When hexagonal ZrCu2Sn (P6_3/mmc) is calculated with DFT-r2SCAN, the volume is 16.9 A^3/atom.